Simulation summary

compound; space group; system; method; remark; result
4H-SiC; -; point defect Ta_C, tantalum shifted off the quasicubic carbon position in the 4H phase, net charge +2, 1 unpaired electron, scattering by free carriers omitted, mean over crystal directions; r2SCAN + T-matrix and Boltzmann transport; "this method missed its lab check on dopants that give free carriers; the defect's scattering is probably a little low; leaves out scattering by the defect's spin or reorientation; rough, as it's largely extrapolated to long waves"; lattice thermal conductivity (LTC) with 1 × 10^21 defects/cm^3 at T = 300 K 27.8 W/(m·K)
ZnInGaO4 (zinc indium gallium oxide); R3m; point defect La_In, ordered cell, neutral defect density 1e20 cm⁻³; HSE06 (partly with r2SCAN force constants) + T-matrix and Boltzmann transport; "the same calculation in r2SCAN missed its lab check; the real, disordered material conducts heat much less well"; κL ∥ c at 300 K 16.0 W/(m·K)